At the r2SCAN meta-GGA level, Mo2NbNi3Ru3W3 (No. 2) shows a density of 13.02 g/cm³, a mean distance to the nearest neighbour of 2.670 Å, a lattice constant a of 5.401 Å, a lattice constant b of 5.405 Å, a lattice constant c of 6.626 Å and a mean distance from Mo to its 12 nearest neighbours of 2.696 Å.
Experiment gives Cd3Nb (Pm-3m) a = 4.215 Å (ordered Cu3Au type). At the r2SCAN meta-GGA level, Cd3Nb (No. 221) shows a density of 9.166 g/cm³, a mean distance to the nearest neighbour of 3.020 Å, a lattice constant a of 4.271 Å and a mean distance from the Cd site to its 12 nearest neighbours of 3.020 Å.